DFT results

B2GP-PLYP-D3(BJ)//ωB97X-D3(BJ) gives dissociative electron capture by gaseous SiClBrI to give SiClBr + I⁻ (remark: not checked against measurements) a thermochemical reaction threshold ΔE(0 K) of -1.43 eV. harmonic transition-state theory on r²SCAN+rVV10//rev-vdW-DF2 gives *CH3C(O)CC(CH3)O → *CH3CCC(CH3)O + *O on RuAl(100) (Al-terminated) (remark: the same calculation in rev-vdW-DF2 missed its lab check on barriers) a log10(kf/s⁻¹) at 200 °C of 0.1, a log10(kf/s⁻¹) at 300 °C of 2.3, a log10(kf/s⁻¹) at 400 °C of 3.8 and a common logarithm of the rate constant of the back reaction in s⁻¹ per site, at 300 °C and unit coverages of 6.5. HSE06 ΔSCF on r²SCAN+rVV10 geometries gives a surface Ti atom (bonded to 5 O and F; 2.8 Å below the surface's top heavy atom; one of 6 alike) of fluorinated anatase TiO2(101), with 5.2 terminal F and 5.2 bridging F per nm² (remark: its lab check passed, but had no case like this; its calibration, in a metal, may not carry over; functionals disagree widely; less sure for a transition metal in a compound) a Ti 2p3/2 core ionization energy (vacuum-level reference, calibrated using one measured peak) of 465.80 eV. binary-encounter-Bethe (BEB) theory on Hartree-Fock orbitals with an ωB97M-V threshold predicts that gaseous FeCl(CO) (name: carbonylchloroiron) (remark: not checked against measurements; Hartree-Fock's electronic state may differ from DFT's) has an electron-impact TICS at 70 eV of 8.49 Å², an electron-impact TICS at 100 eV of 8.50 Å², an electron-impact TICS at 200 eV of 7.15 Å², an electron-impact TICS at 500 eV of 4.48 Å² and an electron-impact TICS at 1000 eV of 2.81 Å². transition-state theory on RPBE//r²SCAN+rVV10 gives the etch step (*Si)2(*SiCl)Si• + CH2F2(g) → (*Si)2(*SiCl)SiF + CH2F(g) (the dangling bond taking F from CH2F2) on Si(100)-(2×1), with one Cl on each dimer atom (1.18 nm² cell) (remark: r2SCAN+rVV10 missed its lab check on barriers; semilocal DFT tends to lower or remove radicals' barriers) a log10 of the rate of passage through the TS in s⁻¹ per free site from the gas-phase reactant at 1 Torr and 25 °C of -11.5, a log10 of the rate of passage through the TS in s⁻¹ per free site from the gas-phase reactant at 1 Torr and 250 °C of -5.1 and a log10 of the rate of passage through the TS in s⁻¹ per free site from the gas-phase reactant at 1 Torr and 600 °C of -1.5. B2GP-PLYP-D3(BJ)//ωB97X-D3(BJ) gives gaseous ZnCl2 (name: zinc dichloride) (remark: not checked against measurements) an adiabatic ionization energy of 11.69 eV, an E(neutral) − E(anion) with both at the neutral equilibrium geometry of 0.24 eV, an AEA of 1.09 eV and a vertical detachment energy of the anion of 2.34 eV. LAK on r²SCAN geometries gives an O atom (bonded to 2 In, 1 Ga and 1 Zn; 3.59 Å from the defect) at an O vacancy (charge +2; the missing O was bonded to 2 In and 1 Zn; nearest metals Zn at 2.8 Å, In at 2.9 Å, Zn at 3.2 Å, In at 3.3 Å and Ga at 3.6 Å) in low-density amorphous InGaZnO4 (5.53 g/cm³) (remark: such values missed their lab check; a learned potential made the glass) an oxygen-17 quadrupolar coupling C_Q of -2.67 MHz. r²SCAN+rVV10 gives (ethylcyclopentadienyl)(pyrrolyl)ruthenium adsorbed on a full inhibitor layer of bis(dimethylamino)dimethylsilane (bound by SiMe2(NMe2)2 + H* → SiC4H12N* + C2H7N; 2.1 per nm²), less one molecule per cell, on amorphous SiO2 with 4.1 OH per nm² (1.45 nm² cell) (remark: one patch of a glass that a learned potential made; the reference layer relaxed to a lower form; the slab has a lower form) a shortest distance from the molecule's N to the surface's H of 1.73 angstrom, a Ru height of the precursor above the pristine layer's top heavy atom of 0.0 angstrom and a q_Bader of the adsorbed molecule of 0.06 e.